Computed values

| formula | space group | case | observed | method | result |
|---|---|---|---|---|---|
| In2GaPSb2 | P3m1, No. 156 | - | - | PET-OMat-S (machine-learned potential) | lowest optical-branch frequency at the BZ center (negative for an imaginary mode) 30.76 1/cm; direction-averaged lattice contribution to the thermal conductivity at 300 K 8.904 W/m-K; κL (⊥ c, 300 K) 9.014 W/m-K; κL,c(300 K) 8.685 W/m-K; direction-averaged lattice contribution to the thermal conductivity at 300 K with every element isotopically pure 8.975 W/m-K |
| Ge3PbC4 | Pm, No. 6 | - | - | optB88-vdW | E_f 0.89 eV atom⁻¹ |
| NbVMo2 | F-43m | - | - | PET-OMAD-S (machine-learned potential) | E_f -0.08 eV atom⁻¹ |
| GaBrCl2 | P1, No. 1 | on the lattice of InBrCl2 | - | rVV10 | lowest optical-branch frequency at the BZ center (negative for an imaginary mode) 54.13 1/cm |
| Te2AsPCl2 | Pm, No. 6 | - | - | HSE06+D3 | Γ-point frequency of the computational cell's topmost phonon branch 350.2 1/cm; formation energy referenced to the P3m1 phases of TeAsCl and TePCl -19.61 meV/atom |
| ZnCd3SSe2Te | Cm, No. 8 | - | - | PET-OMat-S (machine-learned potential) | lowest optical-branch frequency at the BZ center (negative for an imaginary mode) 32.49 1/cm |
| KLiMg3O4 | Cm, No. 8 | - | - | SevenNet-0+D3(BJ) (machine-learned potential) | VRH shear modulus G 38.28 GPa; isotropic Young's modulus in the Voigt–Reuss–Hill (VRH) scheme 96.08 GPa; Hill-averaged Poisson ratio 0.255; longitudinal wave speed cL in a polycrystal 6.509 km s⁻¹; transverse sound velocity vt of the polycrystalline aggregate 3.733 km s⁻¹; Debye temperature from elastic wave velocities 535.0 K |
| SrLa2HfO6 | R3, No. 146 | - | - | PBEsol | theoretical smallest direct gap 4.430 eV |
| AuAlS2 | C2, No. 5 | - | - | PBEsol | conduction-band effective mass 0.31 m0 |
| AlB2-type scandium diboride | - | - | band gap = 0 eV (a metal, no gap) | SCAN | theoretical energy gap 0.00 eV |
| Nb3V2Cr | Cmmm, No. 65 | - | - | r²SCAN | lowest optical-branch frequency at the BZ center (negative for an imaginary mode) 117.7 1/cm |
| TiAgZnAl | Pmmm | - | - | r²SCAN | near-Fermi-level density of states (DOS, window half-width ≈ 0.2 eV) 0.638 states/eV per atom; average Fermi velocity 4.122 10⁵ m/s |